{"formula": "ThPd3", "sg": "Pm-3m", "xc": "GGA-PBEsol", "resistivity at 300 K of a square wire 8 nm wide [μΩ cm]": 89.0}
{"formula": "NiAsP", "sg": "P213", "xc": "r²SCAN", "formation energy [eV/atom]": -0.3}
{"formula": "cesium hexafluorohafnate", "sg": "P-3m1", "xc": "r²SCAN", "density [g/cm³]": 5.27, "energy above competing phases [meV/atom]": -43, "cohesive energy [eV/atom]": 5.16}
{"formula": "CoAl2", "sg": "Fm-3m", "xc": "r²SCAN", "formation energy [eV/atom]": -0.2}
{"formula": "NaBiS2", "sg": "Cccm", "xc": "r²SCAN+rVV10, averaged at 300 K", "mean hole mass [mₑ]": 0.25}
{"formula": "Ca2SnGe2", "sg": "P4/mbm", "xc": "r²SCAN", "density [g/cm³]": 4.66, "energy above competing phases [meV/atom]": 19, "cohesive energy [eV/atom]": 3.65, "states at Fermi level [per eV per atom]": 0.39}
{"formula": "Lu3As2Te", "sg": "P63/mmc", "xc": "r²SCAN+rVV10", "computed band gap [eV]": 0.0}
{"formula": "Pt5HgAs", "sg": "P4/mmm", "xc": "r²SCAN+rVV10", "volume [Å³/atom]": 16}